{"compound": "Mg2Hg2TeSe3", "space_group": "Pm, monoclinic", "method": "PET-OMAD-S (machine-learned potential)", "bulk modulus [GPa]": 44}
{"compound": "Sc6SeS5", "space_group": "C2/m", "method": "SevenNet-l3i5 (machine-learned potential)", "bulk modulus [GPa]": 92}
{"compound": "La4AgIn intermetallic", "space_group": "P4/mmm, tetragonal", "method": "PBEsol", "bulk modulus [GPa]": 33}
{"compound": "Hf5In2 intermetallic", "space_group": "C2/m, monoclinic", "method": "r²SCAN", "bulk modulus [GPa]": 105}
{"compound": "MgCd3S3Se", "space_group": "Pmmm", "method": "r²SCAN", "bulk modulus [GPa]": 79}
{"compound": "MnAlSi (manganese aluminum silicide)", "space_group": "I4mm, tetragonal", "method": "optPBE-vdW", "bulk modulus [GPa]": 163}
{"compound": "Zr4GaCo", "space_group": "I422", "method": "HSE06", "bulk modulus [GPa]": 121}
{"compound": "K3NaCu4S4 (potassium sodium copper sulfide)", "space_group": "C2/m, monoclinic", "method": "PET-MAD-S 1.6+D3(BJ) (machine-learned potential)", "bulk modulus [GPa]": 47}
{"compound": "Ta8Ni3Pt intermetallic", "space_group": "P422, tetragonal", "method": "EAM (force field)", "bulk modulus [GPa]": 168}
{"compound": "Ca2AuGa intermetallic", "space_group": "P4/mmm, tetragonal", "method": "PET-OMat-S (machine-learned potential)", "bulk modulus [GPa]": 45}
{"compound": "Ga5Al3TeSe7", "space_group": "P3m1, trigonal", "method": "rVV10", "bulk modulus [GPa]": 31}
{"compound": "Nb3WMo6 intermetallic", "space_group": "P2_1/m, monoclinic", "method": "PET-OMAD-S (machine-learned potential)", "bulk modulus [GPa]": 228}
{"compound": "Ti6CoCu5 intermetallic", "space_group": "C2/m, monoclinic", "method": "MACE-MPA-0 (machine-learned potential)", "remark": "doubtful: it relaxed to a cell whose proportions differ from the given one's by over 8%", "bulk modulus [GPa]": 117}
{"compound": "Na2Li2NpO5", "space_group": "Cm", "method": "r²SCAN", "bulk modulus [GPa]": 65}
{"compound": "HgZn2S3", "space_group": "P3m1", "method": "PET-OMat-S+D3(BJ) (machine-learned potential)", "bulk modulus [GPa]": 68}
{"compound": "Hf3Ru2Ga intermetallic", "space_group": "P4/mmm, tetragonal", "method": "PET-OMAD-S (machine-learned potential)", "bulk modulus [GPa]": 162}